Calculated properties

We ran rev-vdW-DF2 on manganese dichloride (MnCl2) (space group C2/m) (-3% (001) biaxial strain) and found that its largest spin moment on one atom is 4.377 μB, its energy relative to the unstrained cell is 10.64 meV/atom and its mean in-plane stress, positive in tension is -2.448 GPa. We ran revTPSS on C6Mo3NbW2 (space group P3m1) (uniaxial [11-20] strain of +4.5%) and found that its density of states within about 0.4 eV of the Fermi level is 0.288 states/eV per atom. We ran PBEsol on Ba2ClF2I (space group P4mm) (uniaxial [110] strain of -0.5%) and found that its computed band gap is 4.31 eV. We ran LDA on ordered MgSn0.5Si0.5N2 (space group Aem2) (remark: doubtful: the cell isn't fully relaxed) and found that its hole mass (harmonic mean over directions) is 0.971 m_e and its energy relative to the I-4 order is 44.69 meV/atom.